With DFT (PBEsol), we obtain for HfMoTiN3 in P-3m1 a C33 of 441.5 GPa, a C44 of 213.9 GPa, a Hill-averaged Poisson ratio of 0.301, a longitudinal wave velocity of the polycrystalline aggregate of 7.058 km s⁻¹, an isotropic aggregate V$_{S}$ of 3.764 km s⁻¹ and a Debye temperature from elastic constants of 577.5 K.
Calculations on orthorhombic dititanium carbide (Ti$_{2}$C) in No. 60 with PET-OMAD-S (machine-learned potential) yield a ΔE relative to Fd$\bar{3}$m of 42.04 meV/atom.
With DFT (r2SCAN), we obtain for tetragonal CuAuV$_{2}$ in No. 99 a density of states N(E) averaged over approximately E$_{F}$ ± 0.2 eV of 1.145 states/eV per atom, an average Fermi velocity of 2.460 10⁵ m/s, a polarization-averaged intraband plasma energy of 4.397 eV, an in-plane Drude plasma frequency of 4.711 eV, an unscreened plasma frequency along c of 3.690 eV and an orientation-averaged ρλ product of 8.231 10⁻¹⁶ Ω m².
With hybrid DFT (HSE06), we obtain for Sc6InN7 in Immm (remark: without LO-TO splitting) an ω$_{max}$(Γ) of 677 cm⁻¹.
With optB86b-vdW, we obtain for trigonal VCdInBr$_{6}$ in No. 149 a density of states N(E) averaged over approximately E$_{F}$ ± 0.2 eV of 0.643 states/eV per atom, a near-E$_{F}$ spin polarization of 85.38 % and a maximum local spin moment of 2.102 μB.
Calculations on Al3AsSb2 in P3m1 (-1.6% biaxial strain in the (0001) plane) with DFT (PBEsol) yield an elastic strain energy of 5.597 meV/atom and an average in-plane normal stress (+ tensile, − compressive) of -2.075 GPa.
With SevenNet-0 (machine-learned potential), we obtain for trigonal MgCa$_{2}$S$_{3}$ in No. 164 a Hill shear modulus of 27.38 GPa, a Young's modulus E in the Hill approximation of 71.89 GPa, a C11 of 97.89 GPa, a C12 of 49.38 GPa, a C13 of 44.12 GPa and a C33 of 105.2 GPa.
With DFT (PBEsol), we obtain for MgCdZnS3 in R3m (-1% uniaxial strain along [11-20]) a mean atomic volume of 22.0 Å³ per atom.
With r2SCAN+D3(BJ), we obtain for monoclinic nitrogen (N) in No. 15 (-2% uniaxial strain along [001]) a mean atomic volume of 19.9 Å³ per atom.
With DFT (r2SCAN), we obtain for monoclinic Cd$_{3}$PbTeSSe$_{2}$ in No. 8 (on the lattice of PbZn3TeSSe2) a mean nearest-neighbour distance of 2.582 Å and an average Cd-site bond length (4 nearest neighbors) of 2.606 Å.
Calculations on monoclinic GaAl$_{3}$Te$_{2}$SeS in No. 8 with r2SCAN+D3(BJ) yield a mean atomic volume of 27.6 Å³ per atom.
Calculations on hexagonal AlMoTiN in No. 187 with DFT (r2SCAN) yield a calculated density of 5.889 g cm⁻³, a mean nearest-neighbour distance of 2.256 Å, a unit cell dimension a of 2.979 Å, a cell length c of 13.56 Å and an average Mo-site bond length (3 nearest neighbors) of 2.119 Å.
With vdW-DF2, we obtain for tetragonal Zn$_{2}$TiSi in No. 123 an E$_{form}$ of -0.10 eV per atom.
With OFR2, we obtain for monoclinic MoZnSe$_{4}$ in No. 13 a mean atomic volume of 21.8 Å³ per atom.
Calculations on tetragonal GaZn$_{2}$CuTe$_{4}$ in No. 121 (+1.6% biaxial strain in the (100) plane) with hybrid DFT (HSE06) yield a cell length c of 12.35 Å, a calculated density of 5.592 g cm⁻³, a mean nearest-neighbour distance of 2.636 Å, a shortest Ga nearest-neighbour distance of 2.654 Å, a longest Ga–X distance (X = first-shell neighbor) of 2.654 Å and a strain perpendicular to the (100) plane of -1.724 %.
With DFT (r2SCAN), we obtain for triclinic In$_{2}$Rb$_{2}$SiGe$_{3}$O$_{12}$ in No. 1 (remark: doubtful) a hole effective mass (harmonic mean over directions) of 4.125 m₀.